Simulation summary

| Crystal | Space group | Case | Functional | Remark | Result |
|---|---|---|---|---|---|
| reaction AuBr(g) → Au(g) + Br(g) | - | - | CCSD(T)//ωB97X-D3(BJ) | not checked against measurements; includes a large, rough spin-orbit shift | energy required to break the bond at T = 0 K 2.57 eV |
| Al₂Ti | Cmmm, orthorhombic | stoichiometric crystal, with the a axis shorter than b | PBEsol + transition-state theory with r2SCAN vibrations | the same calculation in r2SCAN missed its lab check on diffusion in compounds; a lower path may exist | diffusion activation energy Q in the b direction at 300 °C for net transport of entire formula units (not tracer diffusion) 3.75 eV; base-10 logarithm of the formula-unit diffusion coefficient for net, non-tracer transport along [010], in cm²/s, at 100 °C -50.6; base-10 logarithm of the formula-unit diffusion coefficient for net, non-tracer transport along [010], in cm²/s, at 300 °C -32.9; base-10 logarithm of the formula-unit diffusion coefficient for net, non-tracer transport along [010], in cm²/s, at 400 °C -28.0 |
| monoclinic HfO2 | P21/c | La on Hf's site, charge 0, spin 1/2, about C1 symmetry, nucleus: Hf with 7 O at 2.02 to 2.29 Å, 3.89 Å from the atom with the most spin | hybrid DFT (HSE06) | the isotropic part lacks core polarization | ¹⁷⁷Hf isotropic hyperfine parameter a_iso 3.53 MHz; axial hyperfine constant b of hafnium-177 with A∥ = a + 2b 3.16 MHz |
| beryllium- and hafnium-codoped wurtzite GaN, with 25% and 25% of cation sites occupied, respectively | - | stress-free, one quasi-random Ga24Be12Hf12N48 cell, single domain | hybrid DFT (HSE06) | not checked against measurements | elastic constant C11 254 GPa; elastic constant C12 123 GPa; elastic constant C13 113 GPa; elastic constant C33 251 GPa; elastic constant C44 90 GPa |
| Σ7 (321)[-111] symmetric tilt grain boundary in bcc Ta | - | - | DFT (PBEsol) | the same calculation in r2SCAN missed its lab check | grain boundary energy 1.263 J m⁻² |
| the reaction Al(CH3)2(Cp)* → Al(CH3)(Cp)* + CH3* on Al-terminated θ-CuAl2(001) | - | - | harmonic transition-state theory on optB88-vdW//rev-vdW-DF2 | the same calculation in rev-vdW-DF2 missed its lab check on barriers | log10 of the forward rate constant in s⁻¹ at 200 °C 12.6; log10 of the forward rate constant in s⁻¹ at 300 °C 12.7; log10 of the forward rate constant in s⁻¹ at 400 °C 12.8; log10 γ at 300 °C, γ = reaction probability per gas-surface collision 0.0 |
| gas-phase reaction Zn(iBu)Cl → ZnCl + iBu | - | - | a collision-limit estimate on PBE0-D3(BJ) | not checked against measurements | upper bound on log10(k∞/s⁻¹) at 200 °C -12.5; upper bound on log10(k∞/s⁻¹) at 300 °C -7.0; upper bound on log10(k∞/s⁻¹) at 400 °C -3.1 |
| reaction Ru(acac)3(g) + 3/4 (CH3)3CNH2(g) → Ru(s) + 57/8 C2H4(g) + 3 CO2(g) + 3/4 HCN(g) | - | acac: acetylacetonate | ωB97M(2) with measured sublimation enthalpies | the same calculation in ωB97M-V missed its lab check | enthalpy of reaction at 298 K 5.04 eV |
| gas-phase dissociation PH2(NMe2) → PH(NMe2) + H | - | - | ωB97M-V//ωB97X-D3(BJ) | not checked against measurements | energy required to break the bond at T = 0 K 3.14 eV |
| Sc–Ru pair (neutral atoms, isolated) | - | lowest electronic state found, head-on collision, by centre-of-mass energy | scalar-relativistic PBE0 | not checked against measurements | distance of closest approach r0 at E = 1000 eV 0.582 Å; distance of closest approach r0 at E = 3000 eV 0.3997 Å |
| indium gallium zinc oxide | P2/m, monoclinic | Li-vacancy pair (Li_Zn–Va_In), with its cations ordered, on the In site with 6 O neighbours at a mean 2.19 Å, net spin 1 μB at charge -1 and 2 μB at charge -2, in a metastable form at charge -1 | hybrid DFT (HSE06) | may be a broken-symmetry spin state; one charge is never the lowest (negative U); from an extrapolated curve; such barriers missed their lab check, and real ones can be far lower | Marcus activation energy for electron capture by the defect in charge state -1 0.32 eV; ΔEb for hole capture, q = -2 (classical, from potential energy curves along the configuration coordinate) 0.00 eV; Marcus activation energy for hole capture by the defect in charge state -2 0.00 eV |
| amorphous In-Ga-Zn-O (In:Ga:Zn = 1:2:1) | - | O atom (bonded to 2 In and 2 Zn at 1.94 to 2.15 Å), defect-free, quenched sample 1 | HSE06 on r2SCAN geometries | such values missed their lab check; a learned potential made the glass; the sign means little, as η is near 1 | C_Q(¹⁷O) 1.42 MHz |